Simulation summary

compound	space group	system	theory	result
intermetallic Sr2PtAuGa12	I4/mmm	(100) plane strained biaxially by +3%, remaining dimensions unchanged	HISS	near-Fermi-level density of states (DOS, window half-width ≈ 0.4 eV) 0.241 states/eV per atom; E(ε) − E(0) 17.52 meV per atom; average in-plane stress (tensile positive) 4.386 GPa
titanium silicide (Ti3Si)	Fm-3m	-	PBEsol+DMFT	maximum long-time d-shell magnetic moment in the paramagnetic phase 0.723 μB; maximum short-time (τ = 0) d-shell moment 1.746 μB; quasiparticle mass enhancement factor m*/mb 1.539